Simulation summary

Compound & System & Functional & Remark & E$_{seg}$ (vs. middle of the slab, negative = favorable) [eV per Si] \\
\hline
slab model of the monoclinic ZrO$_2$ ($\bar{1}$11) surface (P21/c, free-standing, 6 cation layers) & bare 2×1 supercell of 89 Å² with 1 Si substituting for Zr, dopants in the surface cation layer & LDA on r²SCAN+rVV10 geometries & the same calculation in r2SCAN+rVV10 missed its lab check & -1.364 \\